Simulation summary

Crystal & Space group & Case & Theory & Remark & Result \\
\hline
(101)-oriented alpha-cristobalite SiO₂ with 4.9 Q3 Si-OH surface sites per nm² & - & band of the symmetric Al-C stretch of CH3 bonded to Al (the lower in wavenumber of 2 such; one mode per cell) at the reacting site after the step O-SiMe3* + Al2Me6 → O-Al2Me5* + SiMe4 (earlier: SiMe3(NMe2) binds at O-H and loses NMe2 as HNMe2), cell area 1.6 nm² & rev-vdW-DF2 & not checked against measurements; the product may have lower forms; less sure, as it couples to atoms that were held & out-of-plane IR intensity per cell 1.6 km/mol \\
amorphous 5:1:3 indium-gallium-zinc oxide & - & O atom (bonded to 3 In and 1 Zn; 3.27 Å from the defect) at interstitial H (charge -1; as a hydroxyl; nearest metals In at 2.3 Å, Zn at 2.5 Å, In at 2.5 Å, In at 2.7 Å and Zn at 3.0 Å) & HSE06 on r2SCAN geometries & such values missed their lab check; a learned potential made the glass; metals trap two of the electrons, and in HSE06 such forms are almost never as stable as charge +1; includes a lasting rearrangement of the glass & C_Q(¹⁷O) -0.87 MHz \\
monoclinic hafnium dioxide & - & complex of an O vacancy defect and Mg at the Hf position, O site in a shell of 3 Hf, mean radius 2.08 Å, charge states +1 and 0 with net moments of 1 μB and 0 μB respectively & HISS & one charge is never the lowest (negative U); such values missed their lab check & photoluminescence linewidth at 0 K for recombination of a conduction-band electron with the defect in charge state +1 0.60 eV \\
ordered Hf₀.₅Zr₀.₅O₂ & No. 7 & complex of an O vacancy defect and Ga at the Hf position, O position, neighbour shell 2 Hf + 1 Zr averaging 2.11 Å, spin moment 1 μB at q = 0, 0 μB at q = -1 & HSE06 & one charge is never the lowest (negative U) & (0/-1) defect level above the top of the valence band 3.34 eV; (0/-1) defect level below the bottom of the conduction band 2.28 eV \\
Al₂O₃/GaN(0001) & - & Ga atom (bonded to 2 N at 1.97 to 2.00 Å, 1 O at 2.19 Å and 1 Al at 2.52 Å; 2.1 Å from the defect's centre; 0.6 Å into the GaN from the interface at the Ga face (0001) of GaN) at an N vacancy (charge +1; 1.5 Å into the GaN from the interface at the Ga face (0001) of GaN) in a stack & HSE06 & one small model of the interface; the glass has partly ordered; includes a wider rearrangement of the stack; atoms move off their sites & IAO partial charge on Ga in the ground state 0.48 e \\
V_O + 2F defect close to the Al₂O₃/Al₀.₂₅Ga₀.₇₅N(0001) interface & - & Ga-face (0001) Al₀.₂₅Ga₀.₇₅N/a-Al₂O₃ interface 1, 0.8 Å into the Al₂O₃ & r²SCAN & one site in one model; not checked against measurements & binding energy (positive if bound) relative to 2 separate atoms of interstitial F 5.2 Å into the amorphous Al2O3 (Fermi level at the CBM of Al0.25Ga0.75N) -0.43 eV \\
4H-silicon carbide & - & complex of F in an interstitial position and S at the C position, 4H polytype, charge 0, spin 1/2, on the hexagonal site of C, about Cs symmetry, nucleus: Si with 4 C at 1.88 to 1.92 Å, 5.79 Å from the atom with the most spin & DD-PBE0 on HSE06 geometries & probably depends on the cell's size; a mean over unlike nuclei or directions; rough, as it's sensitive to the k-mesh; the isotropic part lacks core polarization & ²⁹Si isotropic hf coupling (Axx + Ayy + Azz)/3 -25.5 MHz; A_dip(²⁹Si) (A∥ = A_iso + 2A_dip) -0.66 MHz \\
initially unpassivated rhodium (100) surface with hydrogen adsorbed to an areal density of 20.9 atoms/nm² & - & reaction 1/2 H2(g) → H(surface), 1.15 nm² surface cell & RPBE//r2SCAN+rVV10 & r2SCAN+rVV10 missed its lab check; r2SCAN+rVV10's magnetism here may be an artefact & mean energy change of the reaction on going from zero to this coverage -0.26 eV; average reaction energy from 13.9 per nm² to this coverage -0.14 eV \\
stepped V(110) surface with a single Pd adatom at a close-packed step & - & - & transition-state theory on r2SCAN+rVV10 with PBEsol's prefactor & this method missed its lab check on barriers & k_hop,down per path (T = 25 °C) 8.4e-12 s⁻¹; k_hop,down per path (T = 100 °C) 4.1e-07 s⁻¹; k_hop,down per path (T = 250 °C) 0.092 s⁻¹; k_hop,down per path (T = 400 °C) 85 s⁻¹ \\
antipolar Pbca phase of HfO₂ with Gd substituted on 6.25% of the cation sites and 1.56% of the O sites vacant for charge compensation & - & Hf₃₀Gd₂O₆₃ SQS supercell, one configuration, matched to the polar phase's (111) plane at -2% biaxial strain, own lowest-energy orientation & HSE06 on r2SCAN+rVV10 geometries & not checked against measurements; 4f levels left out & HOMO offset relative to the polar Pca2_1 film, with levels aligned at the anions -0.15 eV; CBO with respect to the polar Pca21 film, aligned at the anions 0.58 eV \\
tetragonal N₃Nb₄ & No. 139 & solute Ag atoms, chemical potentials bounded by the elemental phases or spontaneous vacancy formation, competing compounds not considered & PBEsol on r2SCAN geometries & not checked against measurements & activation energy for interstitial diffusion at equilibrium under Nb-rich conditions, referenced to the most stable site 5.47 eV; activation energy for interstitial diffusion at equilibrium under N-rich conditions, referenced to the most stable site 7.51 eV \\
surface step H₂* → 2 H* over mixed Al/Ir-terminated IrAl(110) carrying 4.9 I per nm² & - & surface cell area 1.02 nm² & optB88-vdW//rev-vdW-DF2 & the same calculation in rev-vdW-DF2 missed its lab check on clean surfaces' barriers & reverse activation barrier from the separately adsorbed products 1.72 eV; transition-state energy relative to the gas-phase reactant 1.07 eV \\
amorphous In-Ga-Zn oxide (In:Ga:Zn = 1:3:6) & - & O atom (bonded to 1 In and 3 Zn at 1.85 to 2.18 Å), defect-free, quenched sample 8 & r²SCAN & such values missed their lab check; a learned potential made the glass & C_Q(¹⁷O) -1.59 MHz; EFG asymmetry parameter η 0.75 \\
amorphous In-Zn oxide (In:Zn = 2:1) & - & In atom (bonded to 5 O at 2.09 to 2.32 Å), defect-free, quenched sample 3 & r²SCAN & such values missed their lab check, which had only other elements; a learned potential made the glass & ¹¹⁵In quadrupole coupling C_Q (eQV_zz/h) 433 MHz; EFG asymmetry parameter η 0.10 \\
In₂O₃ (amorphous) & - & O atom (bonded to 4 In at 2.09 to 2.34 Å), melt-quench model no. 7, without defects & r²SCAN & such values missed their lab check; a learned potential made the glass & C_Q(¹⁷O) -2.09 MHz; EFG asymmetry parameter η 0.85 \\
hydroxylated α-Al₂O₃(0001) (15.3 bridging OH/nm²) & - & O atom (in C5CrO5; bonded to C; 5.4 Å above the adsorbate-free surface's top heavy atom) of the adsorbed product of the step Cr(CO)6 → Cr(CO)5* + CO, coverage = 0.73/nm2 & PBEsol ΔSCF on r2SCAN+rVV10 geometries & not checked against measurements; the product may have lower forms & O 1s binding energy shift relative to O bonded to C in gas-phase Cr(CO)₆ -2.55 eV \\
Sn on Si's site near the interface of pseudomorphic Si0.75Ge0.25 on Si(001) & - & 2.1 Å into the Si0.75Ge0.25 from interface 1, at a site bonded to 4 Si, Fermi level at the VBM of Si0.75Ge0.25, against grey Sn and Si & HISS & one site in one model; a hybrid's energy for a metal is a doubtful reference; not checked against measurements & ΔHf (q = 0) 0.53 eV \\
CO₂ adsorbed on Ir(111) already carrying 3.9 CO adsorbates per square nanometre & - & surface cell area 1.03 nm² & optB88-vdW//rev-vdW-DF2 & the same calculation in rev-vdW-DF2 missed its lab check on clean surfaces & energy of adsorption (negative = exothermic) -0.26 eV; change in adsorption energy relative to the clean surface (positive = weaker binding) -0.04 eV \\
baddeleyite (zirconium oxide) & - & Nb at the Zr position, charge 0, spin 1/2, about C1 symmetry, nucleus: Zr with 7 O at 2.05 to 2.28 Å, 3.43 Å from the atom with the most spin & r2SCAN on HSE06 geometries & - & ∫(ρ↑ − ρ↓) dV over the atom's Voronoi cell 0.011 electrons \\
Ni(acac)2 adsorbed on Ni/Si-terminated NiSi(111) precovered with 3.9 I per nm² & - & 1.54 nm² cell, acac: acetylacetonate & optB88-vdW//rev-vdW-DF2 & the same calculation in rev-vdW-DF2 missed its lab check on clean surfaces; it binds differently on the clean surface & change in adsorption energy relative to the clean surface (positive = weaker binding) 0.44 eV \\
P diffusion along the Σ3 (111)[1-10] symmetric tilt grain boundary in bcc Mo & - & - & r²SCAN & this method missed its lab check & P interstitial(cy) migration barrier along [11̄0] 2.25 eV; P interstitial(cy) migration barrier along [112̄] 2.25 eV \\
zincblende Zn₀.₆₇Mg₀.₃₃O with 16.7% Ca cation substitution & - & fully relaxed, single Zn₂₄Mg₁₆Ca₈O₄₈ SQS & r²SCAN & not checked against measurements & relative energy with respect to the wurtzite phase 42.9 meV per formula unit \\
proton dissociation step [Ti(C₆H₅O₂)(OH)(H₂O)₄]^2+ <=> [Ti(C₆H₄O₂)(OH)(H₂O)₄]^+ + H^+ in water & - & ligand, in any protonation state: catecholate & LC-ωPBE-D3(BJ)/SMD//B3LYP-D4 with no outer waters and a literature proton hydration energy & the same calculation in ωB97M-V/SMD missed its lab check; the method's mean absolute error on like measurements is 4.1 log units & acid ionization constant (pK_a) at 25 °C -1.7 \\
cubic ordered In₀.₂₅Al₀.₇₅As & No. 215 & W in an interstitial position, ordered alloy & DD-RSH-CAM & a lower state may be missing; spin-orbit coupling matters here, and is left out; less sure for a partly filled d or f shell; a charge may not be stable; this method missed its lab check & (+3/+2) defect level above the top of the valence band 0.21 eV; (+3/+2) defect level below the bottom of the conduction band 2.04 eV \\
amorphous 1:4:1 indium-gallium-zinc oxide & - & Ga atom (bonded to 4 O; 3.24 Å from the defect) at interstitial H (charge +1; as a hydroxyl; nearest metals Ga at 2.4 Å, Ga at 2.4 Å, Ga at 2.7 Å, In at 3.1 Å and Ga at 3.1 Å) & LAK on r2SCAN geometries & such values missed their lab check; a learned potential made the glass & ⁷¹Ga quadrupolar coupling constant C_Q -10.9 MHz \\
alpha-gallium(III) nitride & - & Sr at the Ga position, charge 0, spin 1/2, about Cs symmetry, nucleus: Ga with 4 N at 1.93 to 1.95 Å, 4.61 Å from the atom with the most spin, mean of 2 alike & r2SCAN on HSE06 geometries & - & ⁶⁹Ga quadrupolar coupling constant CQ -4.78 MHz; ∫(ρ↑ − ρ↓) dV over the atom's Voronoi cell 0.004 electrons \\
fluorinated rutile SnO₂(110) (9.3 F/nm²) & - & reaction Sn(CF3COO)* + 3 F* → Sn vacancy + SnF3(CF3COO)(g) at a top Sn atom (originally bonded to 5 O and 1 F), 1.29 nm² surface cell & HSE06-D3(BJ)//r2SCAN+rVV10 & not checked against measurements; sensitive to the slab's thickness & E_des(etch product) 5.64 eV \\
A-type lanthanum(III) oxide & - & Mn at the La position, charge +1, spin 3/2, about Cs symmetry, nucleus: La with 7 O at 2.37 to 2.70 Å, 3.91 Å from the atom with the most spin, mean of 2 alike & r2SCAN on HSE06 geometries & hardly checked against measurements for such a metal; this charge is never the stable one; the isotropic part lacks core polarization & A_iso(¹³⁹La) 0.06 MHz; b(¹³⁹La) (A∥ = a_iso + 2b) -0.23 MHz \\
a shorted capacitor of wurtzite GaN (0001) between SrO-ended SrNbO3(001) electrodes & - & 8 cation planes thick, cubic perovskite SrNbO3 strained to fit the film, abrupt single-domain model & PBEsol on r2SCAN+rVV10 geometries & the same calculation in HSE06 missed its lab check; an electrode reconstructed; carriers spilled into the film in r2SCAN+rVV10, so barriers and fields reflect a pinned band edge, not the interface; in GaN, electron barriers came out too high and hole barriers too low & n-type Schottky barrier with polarisation pointing away from the interface 1.88 eV; EC − EF at the interface that the polarisation points towards -0.63 eV; hole barrier height for polarization directed away from the interface 0.01 eV; hole Schottky barrier height with polarization pointing toward the interface 2.53 eV \\
wurtzite zinc(II) oxide & No. 186 & Rh at the Zn position, charge q = 0, 2S = 3, n_def = 1×10²⁰ cm⁻³ & PBEsol (partly with r2SCAN force constants) + T-matrix and Boltzmann transport & the same calculation in r2SCAN missed its lab check; leaves out scattering by the defect's spin or reorientation; the longest shear waves are probably too slow & ⟨τph-def⁻¹⟩ at 0.5 THz (IFC perturbation only) 0.13 ns⁻¹; ⟨τph-def⁻¹⟩ at 1 THz (IFC perturbation only) 3.6 ns⁻¹ \\
orthorhombic titanium disilicide (TiSi₂) & No. 63 & iodine trapped by the titanium vacancy, I adjacent to 10 Si and 3 Ti, one Si_Ti antisite formed by Si vacating its own site & r²SCAN & rough, from a coarse k-mesh & V_rel 18.7 Å³ \\
protonolysis reaction SiCl₃CH₃(g) + HCl(g) → SiCl₄(g) + CH₄(g) & - & - & transition-state theory with Eckart tunneling on PW6B95-D3(BJ)//ωB97X-D3(BJ) & the same calculation in ωB97M-V missed its lab check on rates & log10 k at 100 °C (high-pressure limit, k in cm³ molecule⁻¹ s⁻¹) -42.7; log10 k at 200 °C (high-pressure limit, k in cm³ molecule⁻¹ s⁻¹) -36.5; log10 k at 300 °C (high-pressure limit, k in cm³ molecule⁻¹ s⁻¹) -32.5; log10 k at 400 °C (high-pressure limit, k in cm³ molecule⁻¹ s⁻¹) -29.6 \\